When InN (wurtzite, P63mc) is measured, the density is 6.88 g/cm³ (300 K). When rocksalt InN is calculated with DFT (r2SCAN), the crystallographic density D_x is 8.482 g/cc, the mean NN distance is 2.328 angstrom, the a-axis lattice constant is 4.655 angstrom and the mean distance d_avg of the 6 nearest atoms from the N site is 2.328 angstrom.

When Ag2PdO2 [Immm] (-2% biaxial strain in the (010) plane) is calculated with DFT (LDA), the calculated electronic band gap is 0.0 eV.